Computed values

crystal	space group	method	remark	result
Cd5ZnSTe5	P3m1	PET-OMat-S (machine-learned potential)	-	Hill shear modulus 14.23 GPa; Hill-averaged Young's modulus 37.86 GPa; C11 56.24 GPa; C12 29.58 GPa; C13 23.71 GPa; C33 67.87 GPa
RhPt3Mo4	Cmm2, No. 35	PET-OMat-S (machine-learned potential)	-	Hill shear modulus 133.9 GPa; Hill-averaged Young's modulus 342.8 GPa; Poisson's ratio (Voigt–Reuss–Hill average) 0.280; longitudinal wave speed c_L in a polycrystal 5.470 km s⁻¹; transverse elastic wave velocity in the polycrystal 3.023 km s⁻¹; θ_D from elastic constants 405.0 K
ReMoSi	P-62m, No. 189	PET-OMAD-S (machine-learned potential)	-	Hill shear modulus 80.11 GPa; Hill-averaged Young's modulus 218.4 GPa; C11 371.0 GPa; C12 231.5 GPa; C13 208.6 GPa; C33 359.5 GPa
In3WTi4	P4/mmm, No. 123	PET-OMat-S (machine-learned potential)	-	Hill shear modulus 49.44 GPa; Hill-averaged Young's modulus 127.8 GPa; C11 166.4 GPa; C12 80.76 GPa; C13 84.88 GPa; C33 110.9 GPa
HfNbCN	I-4m2, No. 119	MACE-MPA-0 (machine-learned potential)	-	Hill shear modulus 164.0 GPa; Hill-averaged Young's modulus 414.7 GPa; C11 602.2 GPa; C12 161.2 GPa; C13 141.6 GPa; C33 552.7 GPa
Nb2HfZrN4	P3m1, No. 156	MACE-MPA-0 (machine-learned potential)	-	Hill shear modulus 175.2 GPa; Hill-averaged Young's modulus 443.5 GPa; C11 559.8 GPa; C12 177.1 GPa; C13 206.0 GPa; C33 538.7 GPa
Ga3CuP2Te2	P-4m2, No. 115	PBEsol	-	Hill shear modulus 35.60 GPa; Hill-averaged Young's modulus 91.17 GPa; C11 124.5 GPa; C12 30.01 GPa; C13 52.67 GPa
LaY	P-6m2, No. 187	PET-OMat-S (machine-learned potential)	-	Hill shear modulus 13.89 GPa; Hill-averaged Young's modulus 36.04 GPa; C11 45.97 GPa; C12 18.56 GPa; C13 21.54 GPa; C33 53.33 GPa
YScV2O8	I-4	LDA	-	Hill shear modulus 58.18 GPa; Hill-averaged Young's modulus 157.3 GPa; Γ-point frequency of the computational cell's topmost phonon branch 842.6 cm⁻¹; ΔE_mix vs. I41/a ScVO4 and I41/a YVO4 12.32 meV/atom; Poisson's ratio (Voigt–Reuss–Hill average) 0.352; longitudinal wave speed c_L in a polycrystal 7.321 km s⁻¹
Hf2ZrTiN4	Cmmm	PBEsol	-	Hill shear modulus 171.3 GPa; Hill-averaged Young's modulus 427.6 GPa; Poisson's ratio (Voigt–Reuss–Hill average) 0.248; longitudinal wave speed c_L in a polycrystal 7.000 km s⁻¹; transverse elastic wave velocity in the polycrystal 4.050 km s⁻¹; θ_D from elastic constants 602.2 K
PtPdBa2H8	C2/m, No. 12	PET-MAD-S 1.6 (machine-learned potential)	-	Hill shear modulus 12.56 GPa; Hill-averaged Young's modulus 33.21 GPa; Poisson's ratio (Voigt–Reuss–Hill average) 0.321; longitudinal wave speed c_L in a polycrystal 2.886 km s⁻¹; transverse elastic wave velocity in the polycrystal 1.481 km s⁻¹; θ_D from elastic constants 204.3 K
SnRhCoMn	Pmmm, No. 47	MACE-MPA-0 (machine-learned potential)	-	Hill shear modulus 70.62 GPa; Hill-averaged Young's modulus 186.7 GPa; Poisson's ratio (Voigt–Reuss–Hill average) 0.322; longitudinal wave speed c_L in a polycrystal 5.311 km s⁻¹; transverse elastic wave velocity in the polycrystal 2.724 km s⁻¹; θ_D from elastic constants 371.4 K
AlGaIn2Sb4	Pmm2, No. 25	PET-MAD-S 1.6 (machine-learned potential)	-	Hill shear modulus 24.34 GPa; Hill-averaged Young's modulus 62.03 GPa; Poisson's ratio (Voigt–Reuss–Hill average) 0.274; theoretical Vickers hardness (H_v, empirical model) 3.675 GPa; longitudinal wave speed c_L in a polycrystal 3.852 km s⁻¹; transverse elastic wave velocity in the polycrystal 2.149 km s⁻¹
Ba4SiGeO4Se4	Pm, No. 6	PBEsol	-	Hill shear modulus 21.89 GPa; Hill-averaged Young's modulus 56.19 GPa; Poisson's ratio (Voigt–Reuss–Hill average) 0.283; longitudinal wave speed c_L in a polycrystal 3.666 km s⁻¹; transverse elastic wave velocity in the polycrystal 2.015 km s⁻¹
CdK4As2	R-3m, No. 166	PBEsol	-	Hill shear modulus 7.82 GPa; Hill-averaged Young's modulus 20.16 GPa; C11 28.67 GPa; C12 9.33 GPa; C13 7.50 GPa; C33 38.47 GPa
Co5Ta3	Cmmm, No. 65	SevenNet-0 (machine-learned potential)	doubtful: it relaxed to a cell whose proportions differ from the given one's by over 8%	Hill shear modulus 42.11 GPa; Hill-averaged Young's modulus 118.2 GPa; Γ-point frequency of the computational cell's topmost phonon branch 183.8 cm⁻¹; Poisson's ratio (Voigt–Reuss–Hill average) 0.404; longitudinal wave speed c_L in a polycrystal 4.441 km s⁻¹; transverse elastic wave velocity in the polycrystal 1.783 km s⁻¹
AlNaGeO4	I-4, No. 82	SevenNet-l3i5 (machine-learned potential)	-	Hill shear modulus 27.96 GPa; Hill-averaged Young's modulus 70.71 GPa; C11 90.13 GPa; C12 25.21 GPa; C13 39.15 GPa; C33 64.93 GPa
Rb4HCl2Br	P2/m, No. 10	PBEsol	-	Hill shear modulus 7.69 GPa; Hill-averaged Young's modulus 19.59 GPa; Poisson's ratio (Voigt–Reuss–Hill average) 0.274; longitudinal wave speed c_L in a polycrystal 2.898 km s⁻¹; transverse elastic wave velocity in the polycrystal 1.618 km s⁻¹
Ga5InNP4As	R3, No. 146	PBEsol	-	Hill shear modulus 49.05 GPa; Hill-averaged Young's modulus 123.8 GPa; C11 155.7 GPa; C12 56.30 GPa; C13 42.13 GPa; C33 187.6 GPa
FeCa2O3	Immm, No. 71	HSE06	doubtful	Hill shear modulus 61.63 GPa; Hill-averaged Young's modulus 157.2 GPa; largest on-site spin moment 3.482 Bohr magnetons; Poisson's ratio (Voigt–Reuss–Hill average) 0.276; longitudinal wave speed c_L in a polycrystal 7.136 km s⁻¹; transverse elastic wave velocity in the polycrystal 3.972 km s⁻¹
GaGe2Sb	I-42d	PET-OMat-S (machine-learned potential)	-	Hill shear modulus 27.87 GPa; Hill-averaged Young's modulus 69.38 GPa; C11 70.60 GPa; C12 32.25 GPa; C13 32.48 GPa; C33 71.87 GPa
TiMo2Sb	Ama2	PET-OMat-S (machine-learned potential)	-	Hill shear modulus 93.82 GPa; Hill-averaged Young's modulus 240.1 GPa; Poisson's ratio (Voigt–Reuss–Hill average) 0.280; longitudinal wave speed c_L in a polycrystal 5.856 km s⁻¹; transverse elastic wave velocity in the polycrystal 3.238 km s⁻¹; θ_D from elastic constants 419.6 K
B2NP	P-4m2, No. 115	PBEsol	-	Hill shear modulus 214.8 GPa; Hill-averaged Young's modulus 492.4 GPa; C11 517.1 GPa; C12 39.20 GPa; C13 118.7 GPa
ScLaO3	P-6m2, No. 187	PET-OMat-S+D3(BJ) (machine-learned potential)	-	Hill shear modulus 35.54 GPa; Hill-averaged Young's modulus 96.31 GPa; C11 151.0 GPa; C12 100.3 GPa; C13 47.39 GPa; C33 326.2 GPa
PtCo2Mn9	P-3m1, No. 164	PET-OMat-S (machine-learned potential)	-	Hill shear modulus 87.28 GPa; Hill-averaged Young's modulus 213.0 GPa; Γ-point frequency of the computational cell's topmost phonon branch 287.4 cm⁻¹; Poisson's ratio (Voigt–Reuss–Hill average) 0.220; longitudinal wave speed c_L in a polycrystal 5.080 km s⁻¹; transverse elastic wave velocity in the polycrystal 3.043 km s⁻¹
AlZnCa	C2/m, No. 12	PET-MAD-S 1.6 (machine-learned potential)	-	Hill shear modulus 30.26 GPa; Hill-averaged Young's modulus 76.05 GPa; Poisson's ratio (Voigt–Reuss–Hill average) 0.257; longitudinal wave speed c_L in a polycrystal 5.197 km s⁻¹; transverse elastic wave velocity in the polycrystal 2.974 km s⁻¹; θ_D from elastic constants 354.2 K
ScCsTe2	P63/mmc, No. 194	MACE-MPA-0 (machine-learned potential)	-	Hill shear modulus 15.67 GPa; Hill-averaged Young's modulus 39.59 GPa; C11 45.16 GPa; C12 18.20 GPa; C13 16.19 GPa; C33 61.01 GPa
La3Ag2LiO6	C2/m, No. 12	PBEsol	-	Hill shear modulus 23.76 GPa; Hill-averaged Young's modulus 65.81 GPa; Poisson's ratio (Voigt–Reuss–Hill average) 0.385; longitudinal wave speed c_L in a polycrystal 4.814 km s⁻¹; transverse elastic wave velocity in the polycrystal 2.082 km s⁻¹
Be2Cd2SSe3	P3m1, No. 156	SevenNet-0 (machine-learned potential)	-	Hill shear modulus 19.07 GPa; Hill-averaged Young's modulus 51.64 GPa; C11 83.47 GPa; C12 44.09 GPa; C13 40.74 GPa; C33 116.8 GPa
Ni4Pd3Cu	R-3m, No. 166	EAM (force field)	-	Hill shear modulus 47.79 GPa; Hill-averaged Young's modulus 128.8 GPa; C11 218.1 GPa; C12 106.0 GPa; C13 92.49 GPa; C33 245.2 GPa
AlGa2In2Sb5	R3m, No. 160	PBEsol	-	Hill shear modulus 24.39 GPa; Hill-averaged Young's modulus 62.46 GPa; C11 82.77 GPa; C12 32.01 GPa; C13 26.57 GPa; C33 91.22 GPa
AlRuMo2	P4mm, No. 99	PET-OMAD-S (machine-learned potential)	-	Hill shear modulus 74.47 GPa; Hill-averaged Young's modulus 201.1 GPa; C11 321.9 GPa; C12 166.1 GPa; C13 181.6 GPa; C33 312.1 GPa